DFT results

When Hf3Nb3Ir2 (space group Pmm2) is calculated with r²SCAN, the volumetric mass density is 13.81 g/cm3, the average nearest-neighbor distance is 2.677 Å, the a is 5.154 Å, the b-axis lattice constant is 5.345 Å, the c is 5.232 Å and the average of the 14 shortest interatomic distances from the Hf site is 3.046 Å. When rhombohedral KLiHgAs (space group R3m) is calculated with r²SCAN, the volumetric mass density is 4.987 g/cm3, the a is 4.513 Å, the c is 18.20 Å and the average of the 6 shortest interatomic distances from the Hg site is 2.874 Å. When Pt7Ir (space group Fm-3m) is calculated with GGA-PBEsol, the volumetric mass density is 21.71 g/cm3, the average nearest-neighbor distance is 2.762 Å, the a is 7.812 Å and the average of the 12 shortest interatomic distances from the Ir site is 2.762 Å. We ran r2SCAN+rVV10 on rhombohedral Sb₄Se₃ (space group R-3m) and found that its volumetric mass density is 6.018 g/cm3, its average nearest-neighbor distance is 2.860 Å, its a is 4.123 Å, its c is 40.70 Å and its average distance from the Se site to the atoms in its nearest-neighbour shell is 2.908 Å. When monoclinic TiRh₂Al₅ (space group P2/m) is calculated with r²SCAN, the volumetric mass density is 5.514 g/cm3, the average nearest-neighbor distance is 2.712 Å, the a is 4.649 Å, the b-axis lattice constant is 5.714 Å, the c is 4.649 Å and the β (conventional cell) is 108.6 deg. We ran r²SCAN on tetragonal Hf₂CN (space group P4/mmm) and found that its volumetric mass density is 13.31 g/cm3 and its average nearest-neighbor distance is 2.280 Å. When monoclinic Hf₈Ir₄As₃P (space group Cm) is calculated with r²SCAN, the volumetric mass density is 13.77 g/cm3, the average nearest-neighbor distance is 2.624 Å, the a is 10.65 Å, the b-axis lattice constant is 7.669 Å, the c is 7.794 Å and the β (conventional cell) is 111.6 deg. When Al5PtPd2 (space group I4/mmm) is calculated with r²SCAN, the volumetric mass density is 7.754 g/cm3, the average nearest-neighbor distance is 2.606 Å, the a is 3.946 Å, the c is 14.93 Å and the average of the 12 shortest interatomic distances from the Pd site is 2.725 Å. When triclinic ordered Si₀.₅Ge₀.₅S₂ (space group P1) is calculated with HSE, the volumetric mass density is 2.697 g/cm3, the average nearest-neighbor distance is 2.155 Å, the a is 7.990 Å, the b-axis lattice constant is 7.990 Å and the c is 10.48 Å. When orthorhombic AlAg₃Cu₄ (space group Pmm2) is calculated with GGA-PBEsol, the volumetric mass density is 9.104 g/cm3, the average nearest-neighbor distance is 2.630 Å, the a is 3.757 Å, the b-axis lattice constant is 3.848 Å, the c is 7.631 Å and the average of the 12 shortest interatomic distances from the Al site is 2.703 Å. When infinite-layer YNiO₂ is calculated with GGA-PBEsol, the volumetric mass density is 6.674 g/cm3, the average nearest-neighbor distance is 2.037 Å, the a is 3.799 Å, the c is 3.096 Å and the average of the 8 shortest interatomic distances from the Y site is 2.450 Å. When orthorhombic Ta₂Ir₅Rh (space group Amm2) is calculated with GGA-PBEsol, the volumetric mass density is 20.28 g/cm3, the average nearest-neighbor distance is 2.719 Å, the a is 4.436 Å, the b-axis lattice constant is 5.516 Å, the c is 9.541 Å and the average of the 12 shortest interatomic distances from the Rh site is 2.739 Å. When CaScAu2Ge2 (space group P-3m1) is calculated with r²SCAN, the volumetric mass density is 8.496 g/cm3, the average nearest-neighbor distance is 2.737 Å, the a is 4.416 Å, the c is 7.225 Å and the average of the 3 shortest interatomic distances from the Au site is 2.551 Å. When LaPtSnSi (space group Cmcm) is calculated with r²SCAN, the volumetric mass density is 8.830 g/cm3, the average nearest-neighbor distance is 2.707 Å, the a is 4.421 Å, the b-axis lattice constant is 18.32 Å, the c is 4.466 Å and the average of the 3 shortest interatomic distances from the Sn site is 2.759 Å. When tetragonal PbGeAs₂ (space group P-4m2) is calculated with GGA-PBEsol, the volumetric mass density is 6.164 g/cm3, the average nearest-neighbor distance is 2.594 Å, the a is 4.097 Å, the c is 6.894 Å and the average of the 4 shortest interatomic distances from the Pb site is 2.871 Å. When rhombohedral Pb₄S₂SeTe (space group R-3m) (R-3m order with 20% unlike pairs) is calculated with r²SCAN, the volumetric mass density is 7.799 g/cm3, the average nearest-neighbor distance is 3.055 Å, the a is 4.360 Å and the c is 85.33 Å.